Within hybrid DFT (HSE06), TaNbVO<sub>6</sub> [Cm] (spins 120° spiral) is found to have a calculated band gap of 1.70 eV.
Within DFT (PBEsol), TaW<sub>4</sub>Cr<sub>4</sub> [I4/mmm] (-1% biaxial strain in the (001) plane) is found to have a volume of 13.8 Å³/atom.
Au<sub>3</sub>AgIn<sub>3</sub>Sb<sub>2</sub> [F222] was studied in r²SCAN-L, where its density of states within about 0.4 eV of the Fermi level equals 0.331 states/eV per atom.
Ti<sub>2</sub>IrAl<sub>5</sub> [C2/m] was studied in optB88-vdW (remark: doubtful: it includes the strain energy of another functional's geometry), where its formation energy equals -0.42 eV/atom.